Formula, Method, Remark, Result
crystalline NbWC2 on amorphous HfO2 with 2 O/nm² between them, DFT (r2SCAN), a learned potential made the glass; this method failed its lab check, EWF 4.944 eV
largely disordered Pb3Be on amorphous ZrO2 with 7 O/nm² between them, DFT (r2SCAN), a learned potential made the glass; this method failed its lab check, EWF 4.587 eV
"crystalline W3Ti gate on a-Al2O3, with 4.5 interfacial O atoms per nm²", DFT (r2SCAN), a learned potential made the glass; this method failed its lab check, EWF 4.441 eV
Sc gate on a-SiO2, DFT (r2SCAN), a learned potential made the glass, EWF 3.298 eV; work function Φ of the detached electrode 3.112 eV; unrelaxed work of separation 3.837 J m-2
"crystalline HfTi gate on a-Al2O3, with 2 interfacial O atoms per nm²", DFT (r2SCAN), a learned potential made the glass; this method failed its lab check, EWF 3.588 eV
"largely disordered AlHf gate on a-HfO2, with 4.5 interfacial O atoms per nm²", DFT (r2SCAN), a learned potential made the glass; this method failed its lab check, EWF 3.596 eV
IrRe on amorphous HfO2, DFT (r2SCAN), a learned potential made the glass; this method failed a lab check: effective work function on HfO₂, EWF 4.543 eV
Ag3Y on amorphous ZrO2, DFT (r2SCAN), a learned potential made the glass; this method failed a lab check: effective work function on HfO₂, EWF 3.623 eV
Nb gate on a-Al2O3, DFT (r2SCAN), a learned potential made the glass; this method failed a lab check: effective work function on HfO₂, EWF 3.919 eV
"crystalline PtV gate on a-HfSiO4, with 4.5 interfacial O atoms per nm²", DFT (r2SCAN), a learned potential made the glass; this method failed its lab check, EWF 5.200 eV
Ca3Sr on amorphous Al2O3, DFT (r2SCAN), a learned potential made the glass; this method failed a lab check: effective work function on HfO₂, EWF 3.296 eV
"crystalline Ir3Hf gate on a-Al2O3, with 4.5 interfacial O atoms per nm²", DFT (r2SCAN), a learned potential made the glass; this method failed its lab check, EWF 4.940 eV
"crystalline Zr3MoC4 gate on a-Al2O3, with 2 interfacial O atoms per nm²", DFT (r2SCAN), a learned potential made the glass; this method failed its lab check, EWF 3.756 eV
"crystalline Mo3VN4 gate on a-ZrO2, with 7 interfacial O atoms per nm²", DFT (r2SCAN), a learned potential made the glass; this method failed its lab check, EWF 4.338 eV
"largely disordered Ba gate on a-Al2O3, with 2 interfacial O atoms per nm²", DFT (r2SCAN), a learned potential made the glass; this method failed its lab check, EWF 3.146 eV
"crystalline Ta3NbC4 gate on a-ZrO2, with 2 interfacial O atoms per nm²", DFT (r2SCAN), a learned potential made the glass; this method failed its lab check, EWF 4.352 eV
"largely disordered Mo3La gate on a-HfSiO4, with 2 interfacial O atoms per nm²", DFT (r2SCAN), a learned potential made the glass; this method failed its lab check, EWF 4.012 eV
Ni3Zr on amorphous Al2O3, DFT (r2SCAN), a learned potential made the glass; this method failed a lab check: effective work function on HfO₂, EWF 4.096 eV
"crystalline Ta3W gate on a-ZrO2, with 2 interfacial O atoms per nm²", DFT (r2SCAN), a learned potential made the glass; this method failed its lab check, EWF 3.699 eV
"crystalline Ti3Mo gate on a-ZrO2, with 7 interfacial O atoms per nm²", DFT (r2SCAN), a learned potential made the glass; this method failed its lab check, EWF 3.574 eV
crystalline Ta3Ni on amorphous ZrO2 with 4.5 O/nm² between them, DFT (r2SCAN), a learned potential made the glass; this method failed its lab check, EWF 3.848 eV
crystalline Nb3ScN4 on amorphous ZrO2 with 2 O/nm² between them, DFT (r2SCAN), a learned potential made the glass; this method failed its lab check, EWF 4.258 eV
"crystalline Mo3TaN4 gate on a-HfSiO4, with 4.5 interfacial O atoms per nm²", DFT (r2SCAN), a learned potential made the glass; this method failed its lab check, EWF 5.120 eV
Cd3Y gate on a-Al2O3, DFT (r2SCAN), a learned potential made the glass; this method failed a lab check: effective work function on HfO₂, EWF 3.674 eV
"largely disordered LuRe gate on a-HfO2, with 4.5 interfacial O atoms per nm²", DFT (r2SCAN), a learned potential made the glass; this method failed its lab check, EWF 3.372 eV
PtSi gate on a-Al2O3, DFT (r2SCAN), a learned potential made the glass; this method failed a lab check: effective work function on HfO₂, EWF 4.491 eV
crystalline ZrN on amorphous HfO2 with 2 O/nm² between them, DFT (r2SCAN), a learned potential made the glass; this method failed its lab check, EWF 4.011 eV
Ir3Y on amorphous SiO2, DFT (r2SCAN), a learned potential made the glass, EWF 3.849 eV; work function Φ of the detached electrode 3.057 eV; unrelaxed work of separation 1.489 J m-2
"crystalline Pd gate on a-Al2O3, with 4.5 interfacial O atoms per nm²", DFT (r2SCAN), a learned potential made the glass; this method failed its lab check, EWF 6.151 eV
Pt3Si gate on a-HfO2, DFT (r2SCAN), a learned potential made the glass; this method failed a lab check: effective work function on HfO₂, EWF 4.826 eV
"crystalline Zr3TiC4 gate on a-HfSiO4, with 4.5 interfacial O atoms per nm²", DFT (r2SCAN), a learned potential made the glass; this method failed its lab check, EWF 3.864 eV
"largely disordered La3Ru gate on a-HfO2, with 4.5 interfacial O atoms per nm²", DFT (r2SCAN), a learned potential made the glass; this method failed its lab check, EWF 3.242 eV